Simulation summary

crystal; system; functional; remark; result
amorphous oxide with a metal composition of In:Ga:Zn = 3:1:1; "O atom (neighbours In at 2.20 Å (which has 6 O), In at 2.25 Å (6 O), In at 2.34 Å (6 O), In at 2.44 Å (4 O); 3.35 Å from the defect) at an O vacancy holding one H (charge -1; as H on metal; the missing O was bonded to 4 In; nearest metals In at 2.2 Å, In at 2.3 Å, In at 2.5 Å, In at 2.6 Å and Ga at 3.5 Å)"; DFT (r2SCAN); "not checked against measurements; a learned potential made the glass; it may ionize in a larger cell; metals trap two of the electrons, and in HSE06 such forms are almost never as stable as charge +1; without the cell's charged background, about 0.2 eV higher per unit of positive charge; with the core hole its sign may differ"; "O 1s binding energy shift without final-state effects, relative to the O average in the defect-free film -0.67 eV; initial-state chemical shift of the O 1s XPS binding energy from the same atom's defect-free value -0.56 eV"
amorphous HfO2 on monolayer WSe2; "W atom (bonded to 1 H at 1.86 Å and 5 Se at 2.50 to 2.53 Å; bonded to the added H; 3.1 Å into the monolayer WSe2 from the other interface) at a Se vacancy with added 2 H (charge -1; spin moment 1 μB; 2.0 Å into the monolayer WSe2 from the interface) in a stack"; PBEsol ΔSCF on HSE06+D3(BJ) geometries; "atoms' shifts narrowly missed their lab check; one small model of the interface"; "W 4f initial-state shift referenced to the same atom without the defect -0.56 eV; final-state (screening) contribution to the W 4f binding energy shift relative to the same atom in the defect-free structure 0.01 eV"